At the PBEsol+D3 level, the neutral P vacancy (VP) (site 1 of 5) in B1 Ga4 P5 (space group R3m) (supercell size: 40 atoms) (remark: doubtful: the moment doesn't fit the electron count, so bands are partly filled on this k-mesh) shows a computed maximum gap around the Fermi energy of 0.209 eV and a computed E_LUMO − E_HOMO of 0.000 eV. According to DFT (r2SCAN), a neutral Cs interstitial in Cs4Ag2PBi (space group Amm2) (32-atom cell) has a maximum atomic displacement in the host lattice of 1.736 Å. According to r2SCAN+D3(BJ), Cl1 I5 Zr2 (space group Amm2) has a computed maximum gap around the Fermi energy of 0.783 eV and a computed E_LUMO − E_HOMO of 0.310 eV. According to DFT (r2SCAN), Co replacing Fe (CoFe) (site 2 of 2) in Fe4 Ni7 Pt3 (space group P4/mmm) (12.5% Co-doped) has a density of states N(E) averaged over approximately EF ± 0.4 eV of 0.864 states/eV per atom, a spin polarisation near the Fermi level of -59.50 %, a total spin moment per cell of 34.88 Bohr magnetons and a maximum local spin moment of 3.059 Bohr magnetons. According to DFT-PBEsol, Cd2 Mg1 S2 Se4 Zn3 (space group Cm) has a formation energy per atom of -0.8 eV per atom. According to r2SCAN+rVV10, Ag substituting for Sb (site 3 of 3) in hexagonal Sb2Te (space group P-3m1) (4.17% Ag) has a unit cell dimension a of 4.281 Å, a unit cell dimension c of 17.61 Å, an average distance from the dopant site to its 3 nearest neighbors of 2.828 Å and a ΔV/V (per-atom volumes) of -2.420 %. According to DFT (r2SCAN), Pb replacing Si (PbSi) (4-fold site) in Al1 La2 Pt4 Si3 (space group C222) (1 of 9 replaced) has an energy of substitution of 1.4 eV. According to DFT (r2SCAN), a (010)-oriented film of In3 Ir1 Rh2 (t_film ≈ 13 Å, surface ∥ parent {110}_cubic, outermost In → Tl) has an E_vac − EF of 4.5 eV. At the DFT-PBEsol level, Cu substituting for Co in Co2HfSi2 (space group I4/mmm) (1 in 10) shows an energy of substitution of 1.2 eV. At the TPSS level, C8 Mo3 Si5 (space group R3m) (remark: doubtful: it includes the strain energy of another functional's geometry) shows a formation energy per atom of 0.1 eV per atom. According to DFT-PBEsol, the neutral Ge vacancy (VGe) (site 6 of 6) in Ge7 Si2 Sn3 (space group C2) (supercell size: 36 atoms) has a density of states N(E) averaged over approximately EF ± 0.4 eV of 0.230 states/eV per atom. According to optPBE-vdW, the neutral Ca vacancy (VCa) in Al1 Ca1 O1 Y2 (space group P4/mmm) (supercell size: 30 atoms) has a density of states N(E) averaged over approximately EF ± 0.4 eV of 0.402 states/eV per atom.